At the r²SCAN ΔSCF on r²SCAN+rVV10 geometries level, a surface Si atom (bonded to 3 Si, and to N of the adsorbate; 1.8 Å below the adsorbate-free surface's top heavy atom; one of 2 alike) beside reacted Sn(NMe2)4 (split into C4H12Cl2N2Sn (with Cl2 from the slab, with no bond to the surface) and 2 × C2H6N (on Si)) on Cl–Si(100)(2×1) with one Si–Cl bond per dimer atom (adsorbed at a surface density of 0.85 × 10¹⁴ per cm²) (remark: its lab check passed, but had no case like this; other products may be lower) shows a BE(Si 2p3/2) relative to E_vac of the surface prior to adsorption (single-line experimental calibration) of 105.45 eV, a Si 2p3/2 binding energy shift relative to the substrate peak of 0.52 eV, an initial-state contribution to the Si 2p3/2 core-level shift relative to the substrate peak of 0.25 eV and a Si 2p3/2 core-level shift from the substrate line (final-state part only) of 0.27 eV.